First-principles data

Experiment gives unstrained Sc2Se3 (Fddd) a band gap of 2.13 eV. PBE0+SOC predicts that Sc2Se3 [Pnma] (+4.5% biaxial strain in the (001) plane) has a calculated E_gap of 1.60 eV. LDA gives Hg7S5SeTe [R3m] (remark: doubtful) a DOS within ~0.4 eV of EF of 0.369 states/eV per atom. LDA predicts that 3R-MoSe2 (+0.5% uniaxial strain along [1-100]) has a strain energy of 0.266 meV atom⁻¹ and a uniaxial stress (tension positive) of 0.848 GPa. PET-OMat-S (machine-learned potential) gives NiTaB4 [Cmmm] an average volume per atom of 8.5 Å³ per atom.